DFT results

- cyclo[CCCHCHCHCH] adsorbed on Pt(111): rev-vdW-DF2 shortest C–Pt bond length between adsorbate and surface 2.01 Å, maximum C-C bond length within the adsorbate 1.42 Å